As on the Ge site (AsGe) (site 3 of 5) in ordered Sn0.5Ge0.5 (Imm2) (1/15 substitution) was studied in DFT-PBE (remark: doubtful: it relaxed to a cell whose proportions differ from the given one's by over 8%), where its ΔE_sub equals 0.11 eV.
ordered InTe0.5S0.5 (P3m1) was studied in r2SCAN+D3(BJ)-ATM, where its VRH shear modulus G equals 13.76 GPa, its Hill Young's modulus EH equals 34.78 GPa, its c11 equals 64.81 GPa, its c12 equals 20.99 GPa, its c13 equals 11.11 GPa and its c33 equals 27.76 GPa.
ScZrGa2 (Pmmm) was studied in DFT-PBE, where its D(E) averaged from about 0.2 eV below to about 0.2 eV above EF equals 0.785 states/eV per atom and its Fermi velocity averaged over the Fermi surface equals 3.455 10⁵ m/s.
A neutral vacancy on the O sublattice (VO) (5-fold site) in SrBe3O4 (P-62c) (48-atom host supercell) was studied in HSE06@PBE, where its calculated width of the largest electronic gap close to EF equals 3.479 eV and its calculated E_LUMO − E_HOMO equals 2.363 eV.
The (111) surface of FeIr3 (Pm-3m) (8.7 Å film) was studied in DFT-PBE (remark: doubtful), where its D(E) averaged from about 0.2 eV below to about 0.2 eV above EF equals 1.315 states/eV per atom.
Within DFT (r2SCAN), ordered Sc0.5Al0.5N (R3m) is found to have a lattice parameter a of 3.259 angstrom, a c-axis lattice parameter of 16.25 angstrom, a theoretical density of 3.331 g/cm3, an avg. NN distance rNN of 1.948 angstrom and a smallest interatomic separation of 1.888 angstrom.
Within r2SCAN+D3(BJ), an ultrathin sheet of Hf2SSe2Te (Pm) (number of layers: 1) is found to have an avg. NN distance rNN of 2.633 angstrom, a thickness between the outermost atoms of 3.368 angstrom, a lattice parameter a of 3.780 angstrom and a lattice constant b of 6.529 angstrom.
A sheet of HfS3 (P21/m) (3 layers) was studied in PBE0@PBE, where its valence band maximum below the vacuum level equals 6.82 eV.
The (10-10) surface of delafossite copper indium oxide (4.8 Å thick) was studied in DFT-PBEsol, where its avg. NN distance rNN equals 1.870 angstrom, its film thickness measured between the outermost atomic centers equals 4.431 angstrom and its smallest interatomic separation equals 1.708 angstrom.
Within DFT-PBEsol, the (100) surface of Pd2GeSi (Pmn21) (7.0 Å film) is found to have a surface energy σ of 1.46 J m-2.
Within DFT-PBEsol, a neutral vacancy on the Ca sublattice (VCa) (10-fold site) in anti-Ruddlesden-Popper Ca4Sb2O (I4/mmm) (35-atom supercell, elemental reference states) is found to have a defect formation enthalpy ΔHf of 3.95 eV.
Hf3SeS5 (P31m) was studied in PBE+D3(BJ), where its average electronic part of the relative permittivity equals 9.593 and its n_avg (long-wavelength limit, mean over directions) equals 3.097.
A neutral vacancy on the B sublattice (VB) (site 4 of 4) in B6N5P (R3) (48-atom supercell, elemental reference states) was studied in SevenNet-l3i5 (machine-learned potential), where its defect formation enthalpy ΔHf equals 3.31 eV.
The (11-20) surface of ordered Cd0.5Zn0.5S (R3m) (5.9 Å thick) was studied in hybrid DFT (HSE06), where its calculated Eg^dir equals 3.269 eV.
Within optB88-vdW, the (010) surface of AlBN2 (Cm) (6.7 Å thick) is found to have a valence band maximum below the vacuum level of 4.98 eV.
An ultrathin sheet of HfTaSe4 (C2/m) (2L) was studied in DFT (LDA), where its vacuum work function equals 5.13 eV.